Calculated properties

Sc2GeTe4 (C2/m), K on Ge's site / the study of a defect (r²SCAN+rVV10, against HSE06's band edges) / defect formation energy at mid-gap under the most favorable growth conditions: 0.46 eV / defect formation energy at mid-gap on the lowest-energy site under the most favorable growth conditions: 0.46 eV